With LAK on r²SCAN geometries, we obtain for an In atom (neighbours O at 2.04, 2.14, 2.17 and 2.51 Å; H at 1.73 Å; nearest metal Ga at 3.22 Å; 1.73 Å from the defect) at an O vacancy holding two H (charge 0; as two H on metals; the missing O was bonded to 2 In and 1 Ga; nearest metals Ga at 1.7 Å, In at 2.2 Å, In at 2.2 Å, In at 3.6 Å and Ga at 3.7 Å) in amorphous In-Ga oxide (In:Ga = 1:1) (remark: such values missed their lab check, which had only other elements; a learned potential made the glass) a C_Q (e²qQ/h) of ¹¹⁵In of -436 MHz and an EFG tensor asymmetry of 0.23.
Calculations on an In atom (bonded to 5 O; 2.92 Å from the defect) at an O vacancy holding two H (charge +2; as one H on metal and a hydroxyl; the missing O was bonded to 3 In and 1 Ga; nearest metals In at 2.1 Å, Ga at 2.2 Å, In at 2.2 Å, In at 2.5 Å and In at 3.4 Å) in In-Ga-O in the amorphous phase (In:Ga at. ratio 3:1) with HSE06 on r²SCAN geometries (remark: such values missed their lab check, which had only other elements; a learned potential made the glass) yield a C_Q (e²qQ/h) of ¹¹⁵In of 210 MHz.
Calculations on an In atom (bonded to 5 O at 2.10 to 2.17 Å) in a-InGaZnO (In:Ga:Zn = 3:2:1) (non-defective cell, melt-quench realization 4) with r²SCAN with semicore states (remark: such values missed their lab check, which had only other elements; a learned potential made the glass) yield a C_Q (e²qQ/h) of ¹¹⁵In of 276 MHz.
Calculations on an In atom (bonded to 5 O; 2.85 Å from the defect) at an O vacancy holding one H (charge -1; as H on metal; the missing O was bonded to 3 In; nearest metals In at 1.7 Å, In at 2.0 Å, In at 2.3 Å, In at 2.9 Å and Zn at 3.4 Å) in In-Zn-O in the amorphous phase (In:Zn at. ratio 5:1) with HSE06 on r²SCAN geometries (remark: such values missed their lab check, which had only other elements; a learned potential made the glass; the structure isn't a minimum in HSE06; it may ionize in a larger cell; metals trap two of the electrons, and in HSE06 such forms are almost never as stable as charge +1) yield a C_Q (e²qQ/h) of ¹¹⁵In of -175 MHz.
With r²SCAN with semicore states, we obtain for an In atom (bonded to 5 O at 2.04 to 2.19 Å) in a-InGaZnO (In:Ga:Zn = 4:1:1) (non-defective cell, melt-quench realization 7) (remark: such values missed their lab check, which had only other elements; a learned potential made the glass) a C_Q (e²qQ/h) of ¹¹⁵In of 176 MHz.
Calculations on an In atom (bonded to 6 O at 2.04 to 2.35 Å) in a-InGaZnO (In:Ga:Zn = 1:4:1) (non-defective cell, melt-quench realization 6) with r²SCAN with semicore states (remark: such values missed their lab check, which had only other elements; a learned potential made the glass; the sign means little, as η is near 1) yield a C_Q (e²qQ/h) of ¹¹⁵In of -188 MHz.
Calculations on an In atom (bonded to 6 O; 2.71 Å from the defect) at interstitial H (charge +1; as a hydroxyl; nearest metals Ga at 2.5 Å, Ga at 2.6 Å, In at 2.7 Å, Ga at 3.2 Å and Ga at 3.4 Å) in In-Ga-O in the amorphous phase (In:Ga at. ratio 1:5) with HSE06 on r²SCAN geometries (remark: such values missed their lab check, which had only other elements; a learned potential made the glass; includes a lasting rearrangement of the glass) yield a C_Q (e²qQ/h) of ¹¹⁵In of 142 MHz.
Calculations on an In atom (bonded to 4 O at 2.05 to 2.12 Å) in In-Zn-O in the amorphous phase (In:Zn at. ratio 2:1) (non-defective cell, melt-quench realization 8) with r²SCAN with semicore states (remark: such values missed their lab check, which had only other elements; a learned potential made the glass) yield a C_Q (e²qQ/h) of ¹¹⁵In of 244 MHz.
Calculations on an In atom (neighbours O at 1.99, 2.03, 2.10 and 2.12 Å; nearest metal Zn at 2.88 Å; 2.44 Å from the defect) at an O vacancy (charge +2; the missing O was bonded to 2 In and 2 Zn; nearest metals In at 2.4 Å, In at 2.7 Å, Zn at 2.7 Å, Zn at 2.7 Å and Zn at 2.7 Å) in In-Zn-O in the amorphous phase (In:Zn at. ratio 1:1) with HSE06 on r²SCAN geometries (remark: such values missed their lab check, which had only other elements; a learned potential made the glass) yield a C_Q (e²qQ/h) of ¹¹⁵In of -403 MHz and an EFG tensor asymmetry of 0.42.
Calculations on an In atom (bonded to 5 O; 3.38 Å from the defect) at an O vacancy holding two H (charge 0; as two H on metals; the missing O was bonded to 4 Zn; nearest metals Zn at 1.9 Å, Zn at 1.9 Å, Zn at 2.3 Å, Zn at 2.4 Å and Zn at 3.1 Å) in In-Zn-O in the amorphous phase (In:Zn at. ratio 1:5) with HSE06 on r²SCAN geometries (remark: such values missed their lab check, which had only other elements; a learned potential made the glass) yield a C_Q (e²qQ/h) of ¹¹⁵In of -163 MHz.
Calculations on an In atom (bonded to 5 O at 2.06 to 2.25 Å) in a-InGaZnO (In:Ga:Zn = 5:1:3) (non-defective cell, melt-quench realization 6) with LAK on r²SCAN geometries (remark: such values missed their lab check, which had only other elements; a learned potential made the glass) yield a C_Q (e²qQ/h) of ¹¹⁵In of -136 MHz.
Calculations on an In atom (bonded to 6 O at 2.07 to 2.29 Å) in amorphous In-Ga-Zn oxide (In:Ga:Zn = 10:1:1) (defect-free, quenched sample 6) with r²SCAN with semicore states (remark: such values missed their lab check, which had only other elements; a learned potential made the glass) yield a C_Q (e²qQ/h) of ¹¹⁵In of -172 MHz.
Calculations on an In atom (neighbours O at 2.11, 2.17, 2.23, 2.26, 2.38 and 2.61 Å; H at 1.86 Å; nearest metal Ga at 3.00 Å; 1.86 Å from the defect) at an O vacancy with one H 2.6 Å away (charge -1; as H on metal; the missing O was bonded to 2 In and 1 Ga; the metals nearest to the vacant site are In at 1.4 Å, In at 1.9 Å, Ga at 2.2 Å, In at 3.4 Å and In at 3.4 Å) in amorphous In-Ga oxide (In:Ga = 2:1) with r2SCAN (remark: such values missed their lab check, which had only other elements; a learned potential made the glass; metals trap two of the electrons, and in HSE06 such forms are almost never as stable as charge +1) yield a C_Q (e²qQ/h) of ¹¹⁵In of 240 MHz and an EFG tensor asymmetry of 0.75.
Calculations on an In atom (bonded to 5 O and 1 H; to 6 O without the defect; 2.16 Å from the defect) at an O vacancy holding one H (charge +1; as H on metal; the missing O was bonded to 2 In, 1 Ga and 1 Zn; nearest metals Ga at 1.7 Å, In at 2.2 Å, In at 2.5 Å, Zn at 2.5 Å and Ga at 3.2 Å) in a-InGaZnO (In:Ga:Zn = 2:1:3) with HSE06 on r²SCAN geometries (remark: such values missed their lab check, which had only other elements; a learned potential made the glass) yield a C_Q (e²qQ/h) of ¹¹⁵In of -231 MHz.
With HSE06 on r²SCAN geometries, we obtain for an In atom (bonded to 5 O; 2.68 Å from the defect) at two interstitial H from a split H2 (charge 0; as one H on metal and a hydroxyl; the metals nearest to either H are Zn at 1.7 Å, Zn at 1.8 Å, Ga at 2.3 Å, Zn at 2.5 Å and In at 2.7 Å) in a-InGaZnO (In:Ga:Zn = 1:3:6) (remark: such values missed their lab check, which had only other elements; a learned potential made the glass) a C_Q (e²qQ/h) of ¹¹⁵In of -206 MHz.
Calculations on an In atom (bonded to 5 O; 2.59 Å from the defect) at interstitial H (charge -1; as a hydroxyl; nearest metals In at 2.6 Å, In at 2.6 Å, Zn at 2.8 Å, In at 2.9 Å and Zn at 3.1 Å) in a-InGaZnO (In:Ga:Zn = 2:1:2) with r2SCAN (remark: such values missed their lab check, which had only other elements; a learned potential made the glass; it may ionize in a larger cell; metals trap two of the electrons, and in HSE06 such forms are almost never as stable as charge +1) yield a C_Q (e²qQ/h) of ¹¹⁵In of -240 MHz and an EFG tensor asymmetry of 0.30.
With HSE06 on r²SCAN geometries, we obtain for an In atom (bonded to 6 O; to 5 O without the defect; 2.99 Å from the defect) at interstitial H (charge -1; as a hydroxyl; nearest metals Zn at 2.6 Å, Zn at 2.7 Å, In at 3.0 Å, Ga at 3.5 Å and In at 3.8 Å) in low-density a-InGaZnO4 (ρ = 4.75 g/cm³) (remark: such values missed their lab check, which had only other elements; a learned potential made the glass; the structure isn't a minimum in HSE06; metals trap two of the electrons, and in HSE06 such forms are almost never as stable as charge +1; includes a lasting rearrangement of the glass) a C_Q (e²qQ/h) of ¹¹⁵In of -304 MHz.
With LAK on r²SCAN geometries, we obtain for an In atom (bonded to 6 O; 3.08 Å from the defect) at two interstitial H from a split H2 (charge 0; as one H on metal and a hydroxyl; the metals nearest to either H are In at 1.9 Å, In at 2.1 Å, In at 2.6 Å, In at 2.6 Å and In at 3.1 Å) in In2O3 in the amorphous phase (remark: such values missed their lab check, which had only other elements; a learned potential made the glass; includes a lasting rearrangement of the glass) a C_Q (e²qQ/h) of ¹¹⁵In of -218 MHz.
Calculations on an In atom (bonded to 5 O at 2.07 to 2.20 Å) in a-InGaZnO (In:Ga:Zn = 1:1:2) (non-defective cell, melt-quench realization 8) with r²SCAN with semicore states (remark: such values missed their lab check, which had only other elements; a learned potential made the glass) yield a C_Q (e²qQ/h) of ¹¹⁵In of 259 MHz.
With r2SCAN, we obtain for an In atom (bonded to 5 O and 1 H; to 5 O without the defect; 2.00 Å from the defect) at an O vacancy with one H 3.9 Å away (charge -1; as H on metal; the missing O was bonded to 2 In and 1 Zn; the metals nearest to the vacant site are Ga at 1.1 Å, Zn at 1.8 Å, Zn at 2.0 Å, In at 3.3 Å and Zn at 3.4 Å) in a-InGaZnO (In:Ga:Zn = 3:1:1) (remark: such values missed their lab check, which had only other elements; a learned potential made the glass; it may ionize in a larger cell; metals trap two of the electrons, and in HSE06 such forms are almost never as stable as charge +1; the sign means little, as η is near 1) a C_Q (e²qQ/h) of ¹¹⁵In of -133 MHz and an EFG tensor asymmetry of 0.97.
Calculations on an In atom (bonded to 4 O; to 5 O without the defect; 2.13 Å from the defect) at an O vacancy (charge 0; the missing O was bonded to 2 In and 1 Zn; nearest metals In at 1.6 Å, Zn at 1.6 Å, In at 2.1 Å, Zn at 2.9 Å and Zn at 3.2 Å) in In-Zn-O in the amorphous phase (In:Zn at. ratio 1:2) with HSE06 on r²SCAN geometries (remark: such values missed their lab check, which had only other elements; a learned potential made the glass) yield a C_Q (e²qQ/h) of ¹¹⁵In of 250 MHz.
Calculations on an In atom (with a share of the trapped electrons; neighbours O at 2.14, 2.22, 2.23 and 2.26 Å; nearest metal Zn at 2.63 Å; 4.28 Å from the defect) at interstitial H (charge -1; as a hydroxyl; nearest metals Zn at 2.3 Å, Zn at 2.7 Å, Zn at 2.7 Å, Ga at 2.8 Å and In at 2.8 Å) in a-InGaZnO (In:Ga:Zn = 1:1:4) with LAK on r²SCAN geometries (remark: such values missed their lab check, which had only other elements; a learned potential made the glass; metals trap two of the electrons, and in HSE06 such forms are almost never as stable as charge +1; includes a lasting rearrangement of the glass) yield a C_Q (e²qQ/h) of ¹¹⁵In of -273 MHz and an EFG tensor asymmetry of 0.43.
With LAK on r²SCAN geometries, we obtain for an In atom (bonded to 6 O; 3.92 Å from the defect) at an O vacancy holding one H (charge +1; as H on metal; the missing O was bonded to 1 In and 2 Zn; nearest metals Zn at 1.9 Å, Zn at 2.0 Å, In at 2.1 Å, In at 3.3 Å and Ga at 3.4 Å) in a-InGaZnO (In:Ga:Zn = 3:1:2) (remark: such values missed their lab check, which had only other elements; a learned potential made the glass) a C_Q (e²qQ/h) of ¹¹⁵In of 279 MHz.
Calculations on an In atom (bonded to 6 O; to 5 O without the defect; 2.70 Å from the defect) at interstitial H (charge -1; as a hydroxyl; nearest metals In at 2.6 Å, Zn at 2.7 Å, In at 2.7 Å, Zn at 2.9 Å and Zn at 2.9 Å) in amorphous In-Zn oxide (In:Zn = 1:3) with r2SCAN (remark: such values missed their lab check, which had only other elements; a learned potential made the glass; it may ionize in a larger cell; metals trap two of the electrons, and in HSE06 such forms are almost never as stable as charge +1; includes a lasting rearrangement of the glass; the sign means little, as η is near 1) yield a C_Q (e²qQ/h) of ¹¹⁵In of -178 MHz and an EFG tensor asymmetry of 0.90.
With r2SCAN, we obtain for an In atom (bonded to 6 O; 2.78 Å from the defect) at an O vacancy (charge +2; the missing O was bonded to 1 In, 2 Ga and 1 Zn; nearest metals In at 2.1 Å, Zn at 2.3 Å, Ga at 2.4 Å, Ga at 2.4 Å and In at 2.8 Å) in a-InGaZnO (In:Ga:Zn = 1:3:2) (remark: such values missed their lab check, which had only other elements; a learned potential made the glass) a C_Q (e²qQ/h) of ¹¹⁵In of 304 MHz and an EFG tensor asymmetry of 0.58.
With r2SCAN, we obtain for an In atom (bonded to 5 O; 2.85 Å from the defect) at an O vacancy holding one H (charge -1; as H on metal; the missing O was bonded to 2 In, 1 Ga and 1 Zn; nearest metals In at 1.7 Å, Zn at 2.2 Å, Ga at 2.3 Å, In at 3.1 Å and Ga at 3.4 Å) in a-InGaZnO (In:Ga:Zn = 2:3:1) (remark: such values missed their lab check, which had only other elements; a learned potential made the glass; it may ionize in a larger cell; metals trap two of the electrons, and in HSE06 such forms are almost never as stable as charge +1) a C_Q (e²qQ/h) of ¹¹⁵In of -217 MHz and an EFG tensor asymmetry of 0.19.